Task: estimate the ωB97M-V//ωB97X-D3(BJ) result for the gas-phase dissociation GeMe3(SiCl3)⁺ → GeMe3 + SiCl3⁺ (remark: not checked against measurements).
Answer: reaction energy for dissociation at 0 K 2.33 eV

Task: estimate the HSE06 result for V_O near the SiO2/Si0.5Ge0.5(001) interface, Si0.5Ge0.5 strained to Si (2.7 Å inside amorphous SiO2 from interface 1, site coordinated by 2 Si, Fermi level at the valence band maximum of Si0.5Ge0.5, relative to O2 molecules) (remark: one site in one model; not converged with the cell's size; not checked against measurements).
Answer: formation energy, charge state +2 9.42 eV